DFT results

formula	space group	case	expt.	method	result
Ga4PAs3	Amm2	-3% isotropic strain within the (001) plane	-	DFT (PBEsol)	frequency of the lowest Γ-point optical mode (negative values denote imaginary frequencies) 52.67 1/cm
HfSi2C3	P6_3mc	with the lattice vectors of TiSi2C3	-	DFT (PBE)	frequency of the lowest Γ-point optical mode (negative values denote imaginary frequencies) -49.18 1/cm
KNaGa2Te4	I422	+2% uniaxial strain along [110], other dimensions held	-	DFT (PBEsol)	frequency of the lowest Γ-point optical mode (negative values denote imaginary frequencies) 44.28 1/cm
NiCl2	-	sheet, +2.4% biaxial strain in its plane	-	PET-OMat-S (machine-learned potential)	frequency of the lowest Γ-point optical mode (negative values denote imaginary frequencies) 153.2 1/cm
LuYAl2O6	R32	-	-	DFT (PBE)	frequency of the lowest Γ-point optical mode (negative values denote imaginary frequencies) -63.96 1/cm; mean electronic dielectric constant ε∞ 4.226; directionally averaged long-wavelength refractive index 2.056; linear birefringence (e-ray index minus o-ray index) -0.043
MoSSe	P-6m2	uniaxially strained by +1% along [0001]	-	PBE+D3(BJ)	frequency of the lowest Γ-point optical mode (negative values denote imaginary frequencies) 31.76 1/cm
TiHfCN	P4/mmm	+1.6% uniaxial strain along [001]	-	PET-OMAD-S (machine-learned potential)	frequency of the lowest Γ-point optical mode (negative values denote imaginary frequencies) 214.9 1/cm
Li4Mg2SiGeO8	Pm	-	-	MACE-MPA-0 (machine-learned potential)	frequency of the lowest Γ-point optical mode (negative values denote imaginary frequencies) 128.0 1/cm
TiPBr	P-6m2	-1.5% isotropic strain within the (0001) plane	-	vdW-DF2	frequency of the lowest Γ-point optical mode (negative values denote imaginary frequencies) 16.95 1/cm
CuPdCo4Pt2	P2/m	-	-	MACE-MPA-0 (machine-learned potential)	frequency of the lowest Γ-point optical mode (negative values denote imaginary frequencies) 47.10 1/cm
platinum disulfide (PtS2)	P-3m1	uniaxially strained by +2% along [1-100]	-	GFN1-xTB (tight binding)	frequency of the lowest Γ-point optical mode (negative values denote imaginary frequencies) 188.2 1/cm
α-potassium hydrogen difluoride	-	uniaxially strained by -0.75% along [110]	unstrained KHF2 (I4/mcm): refractive index 1.354 (single crystal, at 589 nm, in the basal plane)	DFT (PBEsol)	frequency of the lowest Γ-point optical mode (negative values denote imaginary frequencies) 100.9 1/cm; mean electronic dielectric constant ε∞ 1.942; directionally averaged long-wavelength refractive index 1.393
beta-GaSe	P63/mmc	+1% biaxial strain in the (0001) plane	-	PBE+D3(BJ)	frequency of the lowest Γ-point optical mode (negative values denote imaginary frequencies) 17.48 1/cm
LaScPb	I4/mmm	-	-	r2SCAN meta-GGA	frequency of the lowest Γ-point optical mode (negative values denote imaginary frequencies) 54.98 1/cm
GaBNP	P3m1	-	-	DFT (PBE)	frequency of the lowest Γ-point optical mode (negative values denote imaginary frequencies) 158.9 1/cm
Al4PAs3	I-42m	-	-	PET-OMAD-S (machine-learned potential)	frequency of the lowest Γ-point optical mode (negative values denote imaginary frequencies) 93.45 1/cm
Ge2Si	I-4m2	+2% isotropic strain within the (001) plane	-	Tersoff (force field)	frequency of the lowest Γ-point optical mode (negative values denote imaginary frequencies) 133.1 1/cm
Sc2InAlO6	R3	-	-	MACE-MPA-0+D3(BJ) (machine-learned potential)	frequency of the lowest Γ-point optical mode (negative values denote imaginary frequencies) 168.1 1/cm
L12 PdPt3	-	-	-	EAM (force field)	frequency of the lowest Γ-point optical mode (negative values denote imaginary frequencies) 103.2 1/cm
Pb2InNbO6	Amm2	-	-	MACE-MPA-0 (machine-learned potential)	frequency of the lowest Γ-point optical mode (negative values denote imaginary frequencies) 44.84 1/cm
EuGeP2	P3m1	-	-	PET-OMat-S (machine-learned potential)	frequency of the lowest Γ-point optical mode (negative values denote imaginary frequencies) 28.07 1/cm
TaWC	P3m1	-	-	PET-OMat-S (machine-learned potential)	frequency of the lowest Γ-point optical mode (negative values denote imaginary frequencies) 117.5 1/cm
PbZnSe2	-	atomically thin sheet, biaxially strained in plane by +1.5%	-	DFT (PBE)	frequency of the lowest Γ-point optical mode (negative values denote imaginary frequencies) 14.66 1/cm
Sc4Se3Te3	P2/m	-	-	PET-OMAD-S+D3(BJ) (machine-learned potential)	frequency of the lowest Γ-point optical mode (negative values denote imaginary frequencies) 64.95 1/cm